PBE gives a neutral Si vacancy (site 3 of 8) in GeSi8C3 (P3m1) (36-atom cell) a DOS near EF (about ±0.4 eV) of 0.184 states/eV per atom.

PBE gives monoclinic HfNbAl₆ (No. 12) a DOS near EF (about ±0.4 eV) of 0.266 states/eV per atom.

PW91 gives a neutral Sn-on-Ge antisite (next to 2 Ge and 2 Sn) in SnGe3 (Fmm2) (32-atom cell) a DOS near EF (about ±0.4 eV) of 0.104 states/eV per atom.

LDA gives cubic YCu (No. 221) a DOS near EF (about ±0.4 eV) of 0.722 states/eV per atom.

PBEsol gives Cu substituting for Ni (next to 4 Mn and 8 Ni) in tetragonal Mn₂PtNi₅ (No. 123) (dopant: Cu, 20%) a DOS near EF (about ±0.4 eV) of 0.913 states/eV per atom, a DOS spin polarization near EF of 21.16 %, a total spin magnetic moment of the cell of 8.743 μB and a largest single-site spin moment (m_max) of 3.281 μB.

MS2 predicts that orthorhombic LaAlRu (No. 74) (ε_biaxial = +2.25%, strain plane (001) in the ordered-cell basis) has a DOS near EF (about ±0.4 eV) of 0.675 states/eV per atom.

PW91 predicts that tetragonal LaCu₂Si₂ (No. 139) has a DOS near EF (about ±0.4 eV) of 0.273 states/eV per atom.

r²SCAN predicts that neutral interstitial N in monoclinic ordered Hf₀.₆Zr₀.₄N (No. 12) (30-site supercell) has a DOS near EF (about ±0.4 eV) of 0.252 states/eV per atom.

GFN1-xTB (tight binding) predicts that NbW3Se8 (Pmm2) has a DOS near EF (about ±0.4 eV) of 0.304 states/eV per atom.

PBEsol gives the neutral Rb vacancy in K2PtCl6-type Rb₂WCl₆ (36-site supercell) (remark: doubtful) a DOS near EF (about ±0.4 eV) of 0.733 states/eV per atom.

PBEsol predicts that cubic Ti₆Ni₁₆Ge₇ (No. 225) has a DOS near EF (about ±0.4 eV) of 0.706 states/eV per atom.

rev-vdW-DF2 predicts that trigonal ZrTaSnSe₆ (No. 156) (remark: doubtful) has a DOS near EF (about ±0.4 eV) of 0.292 states/eV per atom.

PBE gives Pb substituting for Mo (site 1 of 2) in orthorhombic TaNbMo₂P₄ (No. 38) (1 in every 6 substituted) (remark: doubtful: it relaxed to a cell whose proportions differ from the given one's by over 8%) a DOS near EF (about ±0.4 eV) of 0.454 states/eV per atom.

PBE gives Cu substituting for Zn in tetragonal YPtZn (No. 107) (dopant: Cu, 20%) a DOS near EF (about ±0.4 eV) of 0.384 states/eV per atom.

r²SCAN predicts that a neutral Nb vacancy (site 3 of 3) in TaNb2C3 (P2/m) (24-atom cell) has a DOS near EF (about ±0.4 eV) of 0.294 states/eV per atom.

SCAN gives hexagonal Ti₃Co₃Si₂Ge (No. 174) a DOS near EF (about ±0.4 eV) of 0.616 states/eV per atom, a DOS spin polarization near EF of 5.26 % and a largest single-site spin moment (m_max) of 0.553 μB.